Compound	Space group	Functional	Average volume per atom [Å^3/atom]
AuCl (aurous chloride)	No. 141	r2SCAN+rVV10	24.3